First-principles data

Tl2Cu4Co2S5 [I4/mmm]
functional: r2SCAN
formation energy: -0.33 eV per atom

Na9Ni7Al12O36 [Amm2]
functional: r2SCAN
remark: the magnetic order is undecided
largest atomic magnetic moment: 0.92 μB
magnetisation μ0M: 0.02 T
FM stabilisation energy against the most favourable competing order: 0.0 meV per magnetic atom

KCdAs [Pnma]
functional: r2SCAN
computed electronic band gap: 0.15 eV

ZnSnSb2(102) surface [Pmma]
functional: r²SCAN+rVV10
workfunction: 4.93 eV

AgGaGe2As4 [I-4]
functional: r2SCAN
bulk modulus K: 66 GPa

Cu2MoO5 [P-1]
functional: r2SCAN
largest atomic magnetic moment: 0.64 μB
magnetisation μ0M: 0.00 T
FM stabilisation energy against the most favourable competing order: -46.9 meV per magnetic atom

Na2Cd2OTe2 [I4/mmm]
functional: PBEsol
magnetization M: 0.00 μ_B/atom

CuSc2Te2F4 [I41/amd]
functional: r²SCAN+rVV10
formation energy: -2.77 eV per atom

RhVS4 [P1]
functional: r²SCAN+rVV10
atomic volume: 16.7 Å³ per atom

Sr3LaMo3O12 [P-1]
functional: r²SCAN+U
atomic volume: 13.0 Å³ per atom

Ba2SrFeN3 [P4/nmm]
functional: r2SCAN
magnetization M: 0.01 μ_B/atom

SrW5Si3 [P4/nmm]
functional: r2SCAN
atomic volume: 17.0 Å³ per atom